Compound & Symmetry & Functional & Remark & Heat of formation [eV atom⁻¹] \\
\hline
HfMo₃Se₂Te₆ & P3m1 & rVV10 & - & -0.37 \\
boron monoselenide & R3̄m & HSE06 & doubtful: it includes the strain energy of another functional's geometry & -0.22 \\
TaRuCoMg & F4̄3m & PET-OMat-S (machine-learned potential) & - & -0.26 \\
Ge2Si3 & Cm & r²SCAN & - & 0.01 \\
SrLaIr₄ & F4̄3m & r2SCAN-L & - & -0.59 \\
RuRh₃ & P6̄m2 & HSE06 & doubtful: it includes the strain energy of another functional's geometry & 0.05 \\
Ba₄SnGe₃O₁₂ & P1 & MACE-MPA-0 (machine-learned potential) & - & -2.37 \\
Ga₄Al₄TeSe₇ & P3m1 & PET-MAD-S 1.6+D3(BJ) (machine-learned potential) & - & -0.71 \\
Ba2ZrS2Te2 & I4/mmm & AM05 & doubtful: it includes the strain energy of another functional's geometry & -1.83 \\
MgPbS₂ & C2/m & r²SCAN & - & -1.11 \\
Ru6GeSi2 & P-6 & vdW-DF-C09 & - & -0.15 \\
HfZrTi₂N₂ & Pm & HSE06 & - & -1.31 \\
Cs2ThCl4IBr & Cm & SevenNet-0+D3(BJ) (machine-learned potential) & - & -2.21 \\
ZnIn₄Sb₄S & R3m & r²SCAN & - & -0.28 \\
NiWS₄ & P2/c & HSE06 & doubtful: the reference from which the result counts may be unsound & -0.27 \\
CaPb3F8 & Pm-3m & rMS-RPBEl & - & -2.53 \\